Calculations on an In atom (bonded to 6 O; 3.79 Å from the defect) at an O vacancy with one H 2.9 Å away (charge -1; as H on metal; the missing O was bonded to 2 In, 1 Ga and 1 Zn; the metals nearest to the vacant site are In at 1.4 Å, Ga at 1.7 Å, In at 2.5 Å, Zn at 2.5 Å and In at 3.6 Å) in amorphous In-Ga-Zn oxide (In:Ga:Zn = 3:1:1) with HSE06 on r²SCAN geometries (remark: such values missed their lab check, which had only other elements; a learned potential made the glass; metals trap two of the electrons, and in HSE06 such forms are almost never as stable as charge +1; the sign means little, as η is near 1) yield a quadrupole coupling C_Q of ¹¹⁵In of -105 MHz.
With ωB97M(2) with measured sublimation enthalpies and rev-vdW-DF2's formation energy of the solid, we obtain for the reaction CoCp2(g) + 4 SiH3Cl(g) → CoSi2(s) + 2 SiCl2(g) + 5 C2H2(g) + 6 H2(g) (remark: the same calculation in ωB97M-V missed its lab check) a reaction enthalpy at 298 K of 11.43 eV.